DFT results

We ran DFT (r2SCAN) on hexagonal CoSn (space group P63/mmc) and found that its V/N is 17.3 Å³ per atom.
We ran r2SCAN+U on triclinic ScTiOsO6 (space group P1) and found that its V/N is 10.8 Å³ per atom.
When trigonal MgBe2P2 (space group P-3m1) is calculated with SCAN, the V/N is 14.2 Å³ per atom.
When tetragonal Co2MnAl (space group P4/mmm) is calculated with DFT (r2SCAN), the V/N is 11.7 Å³ per atom.
We ran r2SCAN+rVV10 on triclinic La4NiSb5 (space group P1) and found that its V/N is 33.1 Å³ per atom.
When tetragonal MgWAg2 (space group P4/nmm) is calculated with DFT (r2SCAN), the V/N is 17.2 Å³ per atom.
We ran DFT (r2SCAN) on orthorhombic BaTiSnO5 (space group Pbam) (no spin) and found that its V/N is 14.2 Å³ per atom.
We ran r2SCAN+rVV10 on HgGeMoBr6 (space group P-1) and found that its V/N is 32.2 Å³ per atom.